(100) Al5 Ni2 Ti1 surface in I4/mmm, d_slab = 9.8 Å; LDA; work function φ: 4.65 eV
LaPdAuGe2 in P4/nmm, (100) surface, 8.8 Å film; HSE12; work function φ: 4.11 eV
(010) Mo1 Nb11 surface in Cmmm, d_slab = 20.8 Å; HSE06; work function φ: 4.66 eV
(10-10) As1 Bi2 Te1 surface in R-3m, d_slab = 5.2 Å; r2SCAN (remark: doubtful); work function φ: 4.02 eV
Au2 Ca1 In2, thin film exposing the (100) face, film thickness ~9 Å, plane indexed on the ordered lattice; r2SCAN; work function φ: 3.96 eV
MgPd3P in P21/m, (010) surface, 5.9 Å film; HSE06; work function φ: 4.23 eV
Mg4Pd5Cu in P4/mmm, (110) surface, 8.9 Å film; PBEsol; work function φ: 4.18 eV
Se2 Te2 Ti1 Zr1, bromine replacing tellurium (site 4 of 4) in a sheet, 1 of 12 replaced; AM05 (remark: doubtful); work function φ: 4.94 eV
YFe4Ge2, (100) film, about 7 Å thick, with Si for the outermost Ge; BEEF-vdW; work function φ: 4.72 eV
MoRhCo2 in P3m1, (11-20) surface, 5.3 Å film; r2SCAN+rVV10; work function φ: 4.50 eV
(010) Pt1 Sr2 Zn1 surface in P21/m, d_slab = 4.4 Å; BEEF-vdW; work function φ: 2.84 eV
(001) Ir1 Sb2 surface in P21/c, d_slab = 12.2 Å; r2SCAN; work function φ: 4.60 eV
(100) CaBe2Ge2-type SrPd2Sb2 surface, d_slab = 6.9 Å; MS-B86bl; work function φ: 3.81 eV
(101) Al5 Rh4 Ru1 surface in P4/mmm, d_slab = 8.7 Å; r2SCAN+SOC; work function φ: 3.90 eV
Ag1 Pd1 Sr2, thin film exposing the (110) face, ~13 Å thick, outermost Ag replaced by Li; LDA; work function φ: 1.70 eV
(110) Mo1 Nb8 V2 surface in C2/m, d_slab = 8.7 Å; HSE03; work function φ: 3.88 eV
(001) Ru2 W1 surface in I41/amd, d_slab = 17.6 Å; MVS; work function φ: 4.92 eV
(101) Co1 Pd1 Zr4 surface in P4/mcc, d_slab = 8.2 Å; SG4; work function φ: 3.45 eV
(110) Al8 Co3 Cu2 surface in Cmmm, d_slab = 6.5 Å; PBEsol; work function φ: 4.25 eV
(100) Cu1 In1 Sn1 surface in P4/nmm, d_slab = 9.0 Å; PBEsol; work function φ: 4.31 eV
Ru1 Si2 Ti2, thin film exposing the (100) face, about 9 Å thick, orientation given in the ordered crystal's axes, with hafnium in place of the outermost titanium; rev-vdW-DF2; work function φ: 4.24 eV
Sc3 Se1 Si1, thin film exposing the (100) face, about 15 Å thick, orientation given in the ordered crystal's axes, with yttrium in place of the outermost scandium; PBEsol; work function φ: 2.89 eV
Cr4N in Fdd2, (010) surface, 4.6 Å film; PBEsol (remark: doubtful); work function φ: 3.87 eV
(001) Ge1 Sc2 surface in P4/nmm, d_slab = 7.4 Å; HSE06; work function φ: 3.27 eV